Calculated properties

Ni5SbGe2S8 in I-4m2, far pair by HSEsol => density of states N(E) averaged over approximately E_F ± 0.4 eV 0.505 states/eV per atom
Ti₂Mn₂VNiAl₂ in P4̄m2 by GGA-PBEsol (remark: doubtful) => density of states N(E) averaged over approximately E_F ± 0.4 eV 0.974 states/eV per atom, maximum site-projected spin moment 2.052 μ_B
MgTi₅Ni₆ in C2/m, Ag atom occupying a Ti lattice site (site 2 of 3), 1 of 10 replaced by optB86b-vdW => density of states N(E) averaged over approximately E_F ± 0.4 eV 0.934 states/eV per atom
CaCo₃B₂ in P6/mmm, neutral interstitial C atom, 36-atom host supercell by HISS => density of states N(E) averaged over approximately E_F ± 0.4 eV 0.152 states/eV per atom